Calculated properties

| crystal | symmetry | case | theory | remark | result |
|---|---|---|---|---|---|
| Ir-Pt compound Ir2Pt | P-3m1, No. 164 | (0001) surface, 20.0 Å slab | DFT-PBEsol | - | γ_surf 2.93 J/m² |
| Li2PbGeCl6 | R3, No. 146 | neutral Ge_Cl (site 2 of 2), 40 atoms per supercell | BEEF-vdW | - | M_tot per cell 0.999 μB; max. atomic spin moment ms 0.306 μB |
| t-LaVO4 | - | Fe_V, 1 in every 6 substituted | DFT-HSE06 | - | a 7.455 angstrom; c-axis length 6.521 angstrom; ⟨d⟩ from the doped site to its 4 NNs 1.694 angstrom; relative change in volume per atom -0.137 % |
| C15 LaRh2 | - | Fe_Rh, 1 in every 16 substituted | DFT-PBEsol | doubtful | N(E) within ~0.4 eV of EF 0.685 states/eV per atom |
| Sc4Ru3Pd | P4/mmm | - | r²SCAN-L | - | N(E) within ~0.4 eV of EF 0.570 states/eV per atom |
| In4PAs3 | R-3m | - | r²SCAN+D3(BJ) | - | N(E) within ~0.2 eV of EF 0.518 states/eV per atom |
| ZrTiSe3Te | P3m1, No. 156 | Nb_Ti, 1 in every 4 substituted | HSE12s | - | N(E) within ~0.4 eV of EF 0.261 states/eV per atom |
| Ba2LaRuO6 (barium lanthanum ruthenium oxide) | P-1, No. 2 | neutral Ba_i, 30 atoms per supercell | HISS | not the ground state | M_tot per cell 7 μB |
| Zr2GaN (zirconium gallium nitride) | R-3m, No. 166 | - | HSEsol | - | cell volume per atom 15.6 Å3/atom |
| Ti-Ta-Nb compound TiTa2Nb6 | C2/m, No. 12 | (001) surface, 5.0 Å slab | DFT-r2SCAN | - | γ_surf 2.68 J/m² |
| C15 YbCo2 | - | Mn_Co, 1 in every 16 substituted | DFT-PBEsol | - | a 7.022 angstrom; ⟨d⟩ from the doped site to its 6 NNs 2.498 angstrom; relative change in volume per atom 0.734 % |
| TaFe | Pm-3m | (110) surface, 4.3 Å film | PET-OMat-S (machine-learned potential) | - | γ_surf 2.19 J/m² |